| compound | symmetry | case | theory | remark | result | expt. |
|---|---|---|---|---|---|---|
| Ag2BeSiTe4 | I-4 | temperature: 300 | Boltzmann equation in PBEsol | - | isotropic average of κ_ph at T = 300 K from the Peierls-Boltzmann equation at the PBEsol level 2.18 W/mK; lattice thermal conductivity along the least conductive direction at 300 K (BTE, PBEsol) 1.91 W/mK; PBEsol-BTE phonon thermal conductivity anisotropy factor (maximum/minimum) at T = 300 K 1.21; mean frequency-normalised phonon broadening at 300 K from Boltzmann transport with the PBEsol functional 2.03 %; interband tunnelling share of κ_lat at 300 K (Boltzmann equation, PBEsol functional) 3.37 % | - |
| CuCdAuSiTe4 | I-4 | temperature: 300 | Boltzmann equation in PBEsol | without scattering by electrons | isotropic average of κ_ph at T = 300 K from the Peierls-Boltzmann equation at the PBEsol level 1.23 W/mK; lattice thermal conductivity along the least conductive direction at 300 K (BTE, PBEsol) 1.22 W/mK; PBEsol-BTE phonon thermal conductivity anisotropy factor (maximum/minimum) at T = 300 K 1.02 | - |
| behierite (tantalum borate) | - | temperature: 300 | Boltzmann equation in PBEsol | - | isotropic average of κ_ph at T = 300 K from the Peierls-Boltzmann equation at the PBEsol level 46.18 W/mK; lattice thermal conductivity along the least conductive direction at 300 K (BTE, PBEsol) 43.20 W/mK; PBEsol-BTE phonon thermal conductivity anisotropy factor (maximum/minimum) at T = 300 K 1.21; mean frequency-normalised phonon broadening at 300 K from Boltzmann transport with the PBEsol functional 0.70 %; interband tunnelling share of κ_lat at 300 K (Boltzmann equation, PBEsol functional) 1.00 % | - |
| Cu2SiTe3 | Pnma | temperature: 300 | Boltzmann equation in PBEsol | - | isotropic average of κ_ph at T = 300 K from the Peierls-Boltzmann equation at the PBEsol level 1.87 W/mK; lattice thermal conductivity along the least conductive direction at 300 K (BTE, PBEsol) 1.62 W/mK; PBEsol-BTE phonon thermal conductivity anisotropy factor (maximum/minimum) at T = 300 K 1.27; mean frequency-normalised phonon broadening at 300 K from Boltzmann transport with the PBEsol functional 2.68 %; interband tunnelling share of κ_lat at 300 K (Boltzmann equation, PBEsol functional) 6.61 % | - |
| MgCo2O4 | Fd-3m | temperature: 300 | Boltzmann equation in PBEsol | - | isotropic average of κ_ph at T = 300 K from the Peierls-Boltzmann equation at the PBEsol level 50.76 W/mK; lattice thermal conductivity along the least conductive direction at 300 K (BTE, PBEsol) 50.76 W/mK; PBEsol-BTE phonon thermal conductivity anisotropy factor (maximum/minimum) at T = 300 K 1.00; mean frequency-normalised phonon broadening at 300 K from Boltzmann transport with the PBEsol functional 0.48 %; interband tunnelling share of κ_lat at 300 K (Boltzmann equation, PBEsol functional) 2.10 % | - |
| CaSn4Te5 | I4/m | temperature: 300 | Boltzmann equation in PBEsol | - | isotropic average of κ_ph at T = 300 K from the Peierls-Boltzmann equation at the PBEsol level 2.29 W/mK; lattice thermal conductivity along the least conductive direction at 300 K (BTE, PBEsol) 2.00 W/mK; PBEsol-BTE phonon thermal conductivity anisotropy factor (maximum/minimum) at T = 300 K 1.44; mean frequency-normalised phonon broadening at 300 K from Boltzmann transport with the PBEsol functional 3.66 %; interband tunnelling share of κ_lat at 300 K (Boltzmann equation, PBEsol functional) 12.27 % | - |
| Na2ZnSn4Ge | Cc | temperature: 300 | Boltzmann equation in PBEsol | - | isotropic average of κ_ph at T = 300 K from the Peierls-Boltzmann equation at the PBEsol level 0.78 W/mK; lattice thermal conductivity along the least conductive direction at 300 K (BTE, PBEsol) 0.72 W/mK; PBEsol-BTE phonon thermal conductivity anisotropy factor (maximum/minimum) at T = 300 K 1.15; mean frequency-normalised phonon broadening at 300 K from Boltzmann transport with the PBEsol functional 3.90 %; interband tunnelling share of κ_lat at 300 K (Boltzmann equation, PBEsol functional) 21.00 % | - |
| spinel MgRh2O4 | - | temperature: 300 | Boltzmann equation in PBEsol | - | isotropic average of κ_ph at T = 300 K from the Peierls-Boltzmann equation at the PBEsol level 45.56 W/mK; lattice thermal conductivity along the least conductive direction at 300 K (BTE, PBEsol) 45.56 W/mK; PBEsol-BTE phonon thermal conductivity anisotropy factor (maximum/minimum) at T = 300 K 1.00; mean frequency-normalised phonon broadening at 300 K from Boltzmann transport with the PBEsol functional 0.55 %; interband tunnelling share of κ_lat at 300 K (Boltzmann equation, PBEsol functional) 0.85 % | - |
| Heusler Ru2TiSn | Fm-3m | temperature: 300 | Boltzmann equation in PBEsol | without scattering by electrons | isotropic average of κ_ph at T = 300 K from the Peierls-Boltzmann equation at the PBEsol level 17.93 W/mK; lattice thermal conductivity along the least conductive direction at 300 K (BTE, PBEsol) 17.93 W/mK; PBEsol-BTE phonon thermal conductivity anisotropy factor (maximum/minimum) at T = 300 K 1.00 | - |
| BeSnP2 | I-42d | temperature: 300 | Boltzmann equation in PBEsol | - | isotropic average of κ_ph at T = 300 K from the Peierls-Boltzmann equation at the PBEsol level 31.06 W/mK; lattice thermal conductivity along the least conductive direction at 300 K (BTE, PBEsol) 29.13 W/mK; PBEsol-BTE phonon thermal conductivity anisotropy factor (maximum/minimum) at T = 300 K 1.10; mean frequency-normalised phonon broadening at 300 K from Boltzmann transport with the PBEsol functional 0.34 %; interband tunnelling share of κ_lat at 300 K (Boltzmann equation, PBEsol functional) 0.42 % | - |
| Ag2CdP8 | P21/c | temperature: 300 | Boltzmann equation in PBEsol | - | isotropic average of κ_ph at T = 300 K from the Peierls-Boltzmann equation at the PBEsol level 0.80 W/mK; lattice thermal conductivity along the least conductive direction at 300 K (BTE, PBEsol) 0.64 W/mK; PBEsol-BTE phonon thermal conductivity anisotropy factor (maximum/minimum) at T = 300 K 1.54; mean frequency-normalised phonon broadening at 300 K from Boltzmann transport with the PBEsol functional 3.98 %; interband tunnelling share of κ_lat at 300 K (Boltzmann equation, PBEsol functional) 22.13 % | - |
| rhombohedral perovskite lanthanum aluminate | - | temperature: 300 | Boltzmann equation in PBEsol | - | isotropic average of κ_ph at T = 300 K from the Peierls-Boltzmann equation at the PBEsol level 7.69 W/mK; lattice thermal conductivity along the least conductive direction at 300 K (BTE, PBEsol) 7.07 W/mK; PBEsol-BTE phonon thermal conductivity anisotropy factor (maximum/minimum) at T = 300 K 1.26; mean frequency-normalised phonon broadening at 300 K from Boltzmann transport with the PBEsol functional 2.40 %; interband tunnelling share of κ_lat at 300 K (Boltzmann equation, PBEsol functional) 9.63 % | thermal conductivity 0.32 W/(cm K) (single crystal, substrate at superconducting YBCO bolometer operating temperature) |
| ReTeS | F-43m | temperature: 300 | Boltzmann equation in PBEsol | - | isotropic average of κ_ph at T = 300 K from the Peierls-Boltzmann equation at the PBEsol level 11.36 W/mK; lattice thermal conductivity along the least conductive direction at 300 K (BTE, PBEsol) 11.36 W/mK; PBEsol-BTE phonon thermal conductivity anisotropy factor (maximum/minimum) at T = 300 K 1.00; mean frequency-normalised phonon broadening at 300 K from Boltzmann transport with the PBEsol functional 0.30 %; interband tunnelling share of κ_lat at 300 K (Boltzmann equation, PBEsol functional) 1.00 % | - |
| CuBe18BSe20 | P-42m | temperature: 300 | Boltzmann equation in PBEsol | - | isotropic average of κ_ph at T = 300 K from the Peierls-Boltzmann equation at the PBEsol level 39.09 W/mK; lattice thermal conductivity along the least conductive direction at 300 K (BTE, PBEsol) 26.33 W/mK; PBEsol-BTE phonon thermal conductivity anisotropy factor (maximum/minimum) at T = 300 K 1.73; mean frequency-normalised phonon broadening at 300 K from Boltzmann transport with the PBEsol functional 0.22 % | - |
| HfSnO4 | Cmmm | temperature: 300, grain: 20 | Boltzmann equation in PBEsol | - | isotropic average of κ_ph at T = 300 K from the Peierls-Boltzmann equation at the PBEsol level 28.77 W/mK; lattice thermal conductivity along the least conductive direction at 300 K (BTE, PBEsol) 22.30 W/mK; PBEsol-BTE phonon thermal conductivity anisotropy factor (maximum/minimum) at T = 300 K 1.83; mean frequency-normalised phonon broadening at 300 K from Boltzmann transport with the PBEsol functional 1.16 %; interband tunnelling share of κ_lat at 300 K (Boltzmann equation, PBEsol functional) 0.99 %; average lattice thermal conductivity for a grain size of 20 nm at 300 K (BTE, PBEsol) 8.86 W/mK | - |
| LiFe2Rh3O8 | P4332 | temperature: 300, grain: 50 | Boltzmann equation in PBEsol | without scattering by spins | isotropic average of κ_ph at T = 300 K from the Peierls-Boltzmann equation at the PBEsol level 17.38 W/mK; lattice thermal conductivity along the least conductive direction at 300 K (BTE, PBEsol) 17.38 W/mK; PBEsol-BTE phonon thermal conductivity anisotropy factor (maximum/minimum) at T = 300 K 1.00; average lattice thermal conductivity for a grain size of 50 nm at 300 K (BTE, PBEsol) 4.59 W/mK | - |